Computed values

At the r²SCAN level, TiNb2Au (P4/mmm) shows a mean Bader charge (Ti) of 1.27 e, a mean Bader charge (Nb) of 0.31 e and a mean Bader charge (Au) of -1.89 e.
According to r²SCAN+U, rhombohedral Al1 F6 Fe1 (R3̄) has a mean Bader charge (Fe) of 2.21 e, a mean Bader charge (Al) of 2.65 e and a mean Bader charge (F) of -0.81 e.
At the r²SCAN+rVV10 level, orthorhombic Br5 Li1 Rb2 Tl1 (Cmc2₁) shows a mean Bader charge (Rb) of 0.84 e, a mean Bader charge (Li) of 0.90 e, a mean Bader charge (Tl) of 0.87 e and a mean Bader charge (Br) of -0.69 e.
At the r²SCAN+rVV10 level, rhombohedral Cl3 Rh1 Te6 (R3̄c) shows a mean Bader charge (Rh) of -0.13 e, a mean Bader charge (Te) of 0.31 e and a mean Bader charge (Cl) of -0.59 e.
According to r²SCAN, cubic double perovskite Sr₂YIrO₆ has a mean Bader charge (Sr) of 1.65 e, a mean Bader charge (Y) of 2.17 e, a mean Bader charge (Ir) of 2.10 e and a mean Bader charge (O) of -1.26 e.
At the r²SCAN level, monoclinic Ag1 O2 Pd1 (C2/m) shows a mean Bader charge (Ag) of 0.56 e, a mean Bader charge (Pd) of 1.22 e and a mean Bader charge (O) of -0.89 e.
At the r²SCAN level, triclinic K₂Mg(H₂P₂O₇)₂·2H₂O (P1̄) shows a mean Bader charge (K) of 0.91 e, a mean Bader charge (Mg) of 1.78 e, a mean Bader charge (H) of 0.65 e, a mean Bader charge (P) of 3.87 e and a mean Bader charge (O) of -1.52 e.
According to r²SCAN+rVV10, Os2O3F7 (P21/c) has a mean Bader charge (Os) of 2.86 e, a mean Bader charge (O) of -0.56 e and a mean Bader charge (F) of -0.58 e.
At the r²SCAN+U+rVV10 level, triclinic Br8 Cu2 Hf1 K1 (P1̄) shows a mean Bader charge (K) of 0.86 e, a mean Bader charge (Cu) of 0.68 e, a mean Bader charge (Hf) of 2.32 e and a mean Bader charge (Br) of -0.57 e.
According to r²SCAN+U, orthorhombic Cu2 Ga1 Ho1 O7 Sr2 (Ima2) has a mean Bader charge (Sr) of 1.61 e, a mean Bader charge (Ho) of 2.20 e, a mean Bader charge (Cu) of 1.10 e, a mean Bader charge (Ga) of 1.84 e and a mean Bader charge (O) of -1.35 e.
According to r²SCAN+rVV10, trigonal La3 S1 Te2 (P3̄m1) has a mean Bader charge (La) of 1.50 e, a mean Bader charge (Te) of -1.44 e and a mean Bader charge (S) of -1.62 e.
According to r²SCAN, orthorhombic Co1 In2 La1 (Cmcm) has a mean Bader charge (La) of 1.14 e, a mean Bader charge (Co) of -0.68 e and a mean Bader charge (In) of -0.23 e.
According to r²SCAN, orthorhombic Ni3 Pt1 (Pnma) has a mean Bader charge (Ni) of 0.20 e and a mean Bader charge (Pt) of -0.59 e.
According to r²SCAN, orthorhombic Ag3 Pd1 Sr4 (Pmm2) has a mean Bader charge (Sr) of 1.30 e, a mean Bader charge (Pd) of -1.50 e and a mean Bader charge (Ag) of -1.23 e.
At the r²SCAN level, tetragonal Cu1 Ge4 Pt3 Y2 (P4̄m2) shows a mean Bader charge (Y) of 1.81 e, a mean Bader charge (Pt) of -1.36 e, a mean Bader charge (Cu) of -0.08 e and a mean Bader charge (Ge) of 0.14 e.
At the r²SCAN level, orthorhombic Ni4 Si4 Zr3 (Immm) shows a mean Bader charge (Zr) of 1.59 e, a mean Bader charge (Ni) of -0.59 e and a mean Bader charge (Si) of -0.61 e.
According to r²SCAN+U, orthorhombic SrCmVO₄ (Aem2) has a mean Bader charge (Sr) of 1.58 e, a mean Bader charge (Cm) of 2.05 e, a mean Bader charge (V) of 1.92 e and a mean Bader charge (O) of -1.38 e.
At the r²SCAN level, hexagonal F6 Na2 Y1 (P6̄2m) shows a mean Bader charge (Na) of 0.91 e, a mean Bader charge (Y) of 2.40 e and a mean Bader charge (F) of -0.70 e.
According to r²SCAN, tetragonal Sc1 Sn4 Sr2 Zn3 (P4̄m2) has a mean Bader charge (Sr) of 1.40 e, a mean Bader charge (Sc) of 1.42 e, a mean Bader charge (Zn) of -0.18 e and a mean Bader charge (Sn) of -0.92 e.
According to r²SCAN, PdAl4Si (R-3m) has a mean Bader charge (Pd) of -3.85 e, a mean Bader charge (Al) of 1.65 e and a mean Bader charge (Si) of -2.74 e.
At the r²SCAN level, trigonal Mg3 Ru1 Zn8 (P3m1) shows a mean Bader charge (Mg) of 1.58 e, a mean Bader charge (Ru) of -0.87 e and a mean Bader charge (Zn) of -0.48 e.
According to r²SCAN+rVV10, CHN5O3 (Cc) has a mean Bader charge (C) of 1.48 e, a mean Bader charge (H) of 0.65 e, a mean Bader charge (N) of -0.11 e and a mean Bader charge (O) of -0.52 e.
According to r²SCAN, tetragonal Ca1 Ni2 P4 (I4/mmm) has a mean Bader charge (Ca) of 1.48 e, a mean Bader charge (Ni) of 0.03 e and a mean Bader charge (P) of -0.38 e.
At the r²SCAN level, orthorhombic Mn1 P1 V1 (Pnma) shows a mean Bader charge (V) of 1.10 e, a mean Bader charge (Mn) of 0.35 e and a mean Bader charge (P) of -1.45 e.